Calculated properties

## amorphous InGaZnO4 (cooled at 270 K/ps), O atom (of a hydroxyl; neighbours Ga at 1.92 Å (which has 5 O), Zn at 2.01 Å (4 O), In at 2.50 Å (5 O); H at 0.971 Å; 0.97 Å from the defect) at interstitial H (charge -1; as a hydroxyl; nearest metals Zn at 2.4 Å, Ga at 2.4 Å, Ga at 2.5 Å, In at 2.7 Å and Zn at 2.7 Å)
r²SCAN ΔSCF results
remark: a learned potential made the glass; the structure isn't a minimum in HSE06; it may ionize in a larger cell; metals trap two of the electrons, and in HSE06 such forms are almost never as stable as charge +1; without the cell's charged background, about 0.2 eV higher per unit of positive charge
XPS chemical shift ΔE_b of the O 1s level relative to its mean in the defect-free film: 1.54 eV

## am-SiO2 with a surface OH concentration of 4.1 per nm², O atom (in a molecule with no bond to the surface; bonded to C; accepting 2 H bonds from O) of intact adsorbed hexafluoroacetylacetone (enol), adsorbed at an areal density of 0.69/nm²
HSE06 ΔSCF on r²SCAN+rVV10 geometries results
remark: not checked against measurements; one small patch, and a learned potential made the glass; the surface is metastable, as it has a lower form
core-level O 1s binding-energy shift (relative to O bonded to C in gaseous Hhfac): -0.47 eV

## SiO2 on Si(001) under 1.5% biaxial tension, O atom (bonded to 2 Si at 1.63 to 1.68 Å with an angle of 121°; 3.3 Å from the defect's centre; 0.5 Å into the Si from the interface) at a Si dangling bond (backed by three Si, a model of the Pb1 centre) (charge 0; spin moment 1 μB; 1.1 Å into the Si from the interface) in a stack
r²SCAN ΔSCF on HSE06 geometries results
remark: atoms' shifts narrowly missed their lab check; one small model of the interface; the mean of any spin-split line; includes this model's interface dipole
O 1s binding energy shift relative to the average inside the defect-free amorphous SiO2: -1.57 eV

## amorphous In-Ga-Zn oxide (In:Ga:Zn = 4:1:1), O atom (neighbours In at 2.10 Å (which has 5 O), In at 2.12 Å (6 O), In at 2.26 Å (6 O), In at 2.28 Å (5 O); 3.62 Å from the defect) at interstitial H (charge -1; as H on metal; nearest metals Zn at 1.7 Å, In at 2.1 Å, Ga at 2.2 Å, In at 3.2 Å and In at 3.7 Å)
r²SCAN ΔSCF results
remark: not checked against measurements; a learned potential made the glass; usually not the lowest form at this charge; includes a lasting rearrangement of the glass; without the cell's charged background, about 0.2 eV higher per unit of positive charge
XPS chemical shift ΔE_b of the O 1s level relative to its mean in the defect-free film: 0.06 eV

## β-Ga2O3 (C2/m), Ge on Ga's site next to interstitial O, charge -1, on the Ga site with 4 O at 1.84 to 1.87 Å, atom: O with 1 Ge at 1.81 Å, 2 Ga at 1.92 to 2.04 Å and 2 O at 2.30 to 2.33 Å, part of the defect
PBEsol ΔSCF on r²SCAN geometries results
remark: such values missed their lab check
ΔE_B(O 1s) relative to the perfect-crystal O site average: -1.80 eV

## Mo(110)/a-Al2O3/Mo(110) stack with 6.2 extra O atoms per nm², O atom (bonded to 4 Al at 1.82 to 2.14 Å; 4.4 Å into the amorphous Al2O3 from the electrode's outer plane) in a stack
LAK ΔSCF on r²SCAN geometries results
remark: atoms' shifts narrowly missed their lab check; one small model of the interface; the stack has a lower, rebuilt form; the shift's zero is unsure by a few tenths of an eV
O 1s binding energy shift relative to the average in amorphous Al2O3 at 3 to 5.5 Å from the metal: 1.17 eV

## amorphous 3:1:2 indium-gallium-zinc oxide, O atom (of a hydroxyl; neighbours Zn at 1.99 Å (which has 4 O), Zn at 2.04 Å (3 O), In at 2.40 Å (6 O); H at 0.995 Å; 1.0 Å from the defect) at interstitial H (charge -1; as a hydroxyl; nearest metals Zn at 2.4 Å, Zn at 2.4 Å, Zn at 2.5 Å, In at 2.8 Å and In at 2.9 Å)
LAK ΔSCF on r²SCAN geometries results
remark: a learned potential made the glass; metals trap two of the electrons, and in HSE06 such forms are almost never as stable as charge +1; without the cell's charged background, about 0.2 eV higher per unit of positive charge
XPS chemical shift ΔE_b of the O 1s level relative to its mean in the defect-free film: 0.93 eV

## monoclinic ZrO2(010) between TiN(001) electrodes with 5.5 more O per nm², O atom (bonded to 1 Ti at 1.77 Å and 1 Zr at 1.99 Å with an angle of 143°; 3.9 Å from the defect's centre; 1.8 Å into the monoclinic ZrO2(010) from the electrode's outer plane) at Al on Zr's site (3.4 Å into the monoclinic ZrO2(010) from the electrode's outer plane) in a stack
PBEsol ΔSCF on r²SCAN geometries results
remark: atoms' shifts narrowly missed their lab check; one small model of the interface; includes a wider rearrangement of the stack; atoms move off their sites; the shift's zero is unsure by a few tenths of an eV
O 1s core-level shift relative to the mean binding energy 3 to 5.5 Å from the metal in defect-free monoclinic ZrO2(010): -0.88 eV
initial-state O 1s binding-energy shift with respect to the mean peak position 3–5.5 Å from the metal in monoclinic ZrO2(010) without the defect: -0.38 eV
total minus initial-state O 1s binding-energy shift, both referenced to the average 3–5.5 Å from the metal in monoclinic ZrO2(010) without the defect: -0.50 eV

## amorphous 1:1:2 indium-gallium-zinc oxide, O atom (neighbours Ga at 1.87 Å (which has 4 O), Zn at 2.01 Å (4 O), Ga at 2.15 Å (5 O), In at 2.22 Å (5 O)), melt-quench model no. 3, without defects
r²SCAN ΔSCF results
remark: not checked against measurements; a learned potential made the glass
XPS chemical shift ΔE_b of the O 1s level relative to its mean in the defect-free film: 0.39 eV

## Mo(110) slab with a p(2×1) array of O adatoms in threefold-coordinated hollows (½ monolayer), O atom (in C8H10O2Ru; bonded to C, and to 2 Mo of the surface) of reacted tricarbonyl(2,3-dimethylbutadiene)ruthenium (split into C8H10O2Ru (on Mo and O) and CO (on Mo)), adsorbed at an areal density of 0.89/nm²
RPBE ΔSCF on r²SCAN+rVV10 geometries results
remark: not checked against measurements; other products may be lower
O 1s core-level shift relative to O bonded to C in gas-phase Ru(dmbd)(CO)3, with the work function of the adsorbate-free surface added: -2.44 eV

## amorphous 5:1:6 indium-gallium-zinc oxide, O atom (of a hydroxyl; neighbours Zn at 2.03 Å (which has 4 O), In at 2.16 Å (5 O); H at 1.018 Å; 1.02 Å from the defect) at interstitial H (charge -1; as a hydroxyl; nearest metals Zn at 2.3 Å, In at 2.6 Å, In at 2.8 Å, Zn at 2.9 Å and In at 2.9 Å)
HSE06 ΔSCF on r²SCAN geometries results
remark: a learned potential made the glass; it may ionize in a larger cell; metals trap two of the electrons, and in HSE06 such forms are almost never as stable as charge +1; without the cell's charged background, about 0.2 eV higher per unit of positive charge
XPS chemical shift ΔE_b of the O 1s level relative to its mean in the defect-free film: 0.82 eV

## amorphous 2:1:2 indium-gallium-zinc oxide, O atom (of those within 4 Å) whose 1s level changes most at an O vacancy holding two H (charge 0)
r²SCAN ΔSCF results
remark: not checked against measurements; a learned potential made the glass; some sites include a lasting rearrangement of the glass
mean O 1s core-level binding-energy shift over 4 sites (relative to the O mean in the defect-free film): 0.00 eV
XPS binding-energy shift of O 1s from the oxygen average in the defect-free film (lowest value among 4 sites): -0.78 eV
E_b(O 1s, highest of 4 sites) − E_b(O 1s, defect-free film mean): 0.74 eV
1-sigma scatter of the oxygen 1s core-electron binding energy shift (ΔCEBE) across 4 sites: 0.63 eV

## amorphous InZnO_x (In/Zn = 2/1), O atom (neighbours In at 2.14 Å (which has 5 O), In at 2.19 Å (5 O), In at 2.24 Å (6 O), In at 2.28 Å (6 O)), melt-quench model no. 1, without defects
HSE06 ΔSCF on r²SCAN geometries results
remark: not checked against measurements; a learned potential made the glass
XPS chemical shift ΔE_b of the O 1s level relative to its mean in the defect-free film: 0.09 eV

## clean MgO(100), O atom (bonded to H and C, and to Mg of the surface; donating an H bond to O) of intact adsorbed acetylacetone (enol), adsorbed at an areal density of 0.71/nm²
r²SCAN ΔSCF on r²SCAN+rVV10 geometries results
remark: not checked against measurements; at best metastable, as a reacted form is lower; less sure, as electrons probably drifted into a level that the hole pulls down
core-level O 1s binding-energy shift (relative to O bonded to H and C in gaseous Hacac): -0.08 eV
final-state (screening) part of the O 1s shift (relative to O bonded to H and C in gaseous Hacac): -1.03 eV

## amorphous 5:1:3 indium-gallium-zinc oxide, O atom (neighbours Zn at 1.99 Å (which has 4 O), In at 2.13 Å (5 O), In at 2.15 Å (5 O), In at 2.19 Å (5 O); 2.43 Å from the defect) at an O vacancy holding one H (charge +1; as H on metal; the missing O was bonded to 3 In and 1 Zn; nearest metals In at 2.0 Å, In at 2.4 Å, In at 2.5 Å, Zn at 2.9 Å and In at 3.4 Å)
HSE06 ΔSCF on r²SCAN geometries results
remark: not checked against measurements; a learned potential made the glass; the structure isn't a minimum in HSE06; without the cell's charged background, about 0.2 eV higher per unit of positive charge
XPS chemical shift ΔE_b of the O 1s level relative to its mean in the defect-free film: 0.20 eV

## m-zirconia, arsenic substituting for zirconium, charge -1, atom: O with 3 Zr at 2.09 to 2.15 Å and 1 As at 2.64 Å, 2.6 Å from the defect
PBEsol ΔSCF on r²SCAN geometries results
remark: such values missed their lab check
O 1s core-level shift relative to the same site in the perfect crystal: -0.72 eV
ΔE_B(O 1s) relative to the perfect-crystal O site average: -0.50 eV